Simulation summary

* Sc$_6$GeTe$_3$S$_2$ [C2, #5]: r2SCAN+SOC (remark: doubtful: it includes the strain energy of another functional's geometry) enthalpy of mixing ΔH$_{mix}$ from the C2/m end members Sc$_6$GeS$_5$ and Sc$_6$GeTe$_5$ 53.39 meV/atom